DFT results

| Crystal | Case | Theory | Remark | Core-level Mo 3d5/2 binding energy (from the Fermi level, calibrated to one measured line) [eV] | Core-level Mo 3d5/2 binding-energy shift (relative to the substrate's own line) [eV] | Initial-state part of the Mo 3d5/2 shift (relative to the substrate's own line) [eV] | Final-state (screening) part of the Mo 3d5/2 shift (relative to the substrate's own line) [eV] |
|---|---|---|---|---|---|---|---|
| bare Mo(110) | surface Mo atom (bonded to 10 Mo, and to N of the adsorbate; 0.1 Å above the adsorbate-free surface's top heavy atom; one of 3 alike) beside reacted Ta(NMe2)5 (split into C8H24N4Ta (on Mo) and C2H6N (on Mo)), coverage 0.89 per nm² | r2SCAN ΔSCF on r2SCAN+rVV10 geometries | its lab check passed, but had no case like this; other products may be lower | 227.72 | -0.17 | -0.06 | -0.11 |